We ran optB88-vdW on IO<sub>3</sub> (P-1) and found that its E<sub>f</sub> is -0.2 eV per atom.

We ran DFT (r2SCAN) on the Ba-Pt-Bi compound Ba<sub>3</sub>Pt<sub>4</sub>Bi<sub>4</sub> (C2/m) and found that its E<sub>f</sub> is -0.8 eV per atom.

We ran DFT (r2SCAN) on the (110) facet of silver cadmium aluminum sulfide (AgCd<sub>2</sub>AlS<sub>4</sub>) (I-42m) and found that its E<sub>surf</sub> is 0.5 J/m2.

When potassium gold iodide (K<sub>3</sub>AuI<sub>6</sub>) (P2<sub>1</sub>/c) is calculated with r²SCAN+rVV10, the theoretical density is 4.43 g/cm^3, the formation energy with respect to competing phases is 29 meV/atom and the cohesive energy of the solid is 2.55 eV per atom.

We ran r²SCAN+U on indium vanadium tungsten oxide (In<sub>7</sub>V<sub>8</sub>WO<sub>28</sub>) (C2) and found that its E<sub>f</sub> is -2.2 eV per atom.

We ran DFT (r2SCAN) on YInS3 (Pnma) and found that its modulus of rigidity (G) is 37 GPa and its modulus of elasticity in tension is 97 GPa.

When LaPd2Si2 (I4/mmm) is calculated with DFT (r2SCAN), the E<sub>f</sub> is -1.0 eV per atom.

We ran r²SCAN+rVV10 on the (10-10) surface of Cs3Bi2I6Br3 (P-3m1) and found that its E<sub>surf</sub> is 0.2 J/m2.